Q: What does PBE give for the sodium gold lead germanide Na$_{2}$Au$_{2}$PbGe (space group Cm)?
A: The average DOS within approximately ±0.2 eV of the Fermi level is 0.281 states/eV per atom.